First-principles data

* TlBO3 in R-3c, #167: PBE atomic volume 12 A^3/atom
* Al3Hf2C4 in P63/mmc, #194: PBE atomic volume 12 A^3/atom
* BiInCs2 in Ibca, #73: r2SCAN atomic volume 49 A^3/atom
* sulvanite TaCu3S4: HSE06 atomic volume 22 A^3/atom
* CoICl in I212121, #24: r2SCAN atomic volume 33 A^3/atom
* V3N2 in I4/mmm, #139: PBE atomic volume 10 A^3/atom
* NaPb2PdF11 in Cm: r2SCAN atomic volume 16 A^3/atom
* NbNaB4 in Cmmm, #65: PBE atomic volume 11 A^3/atom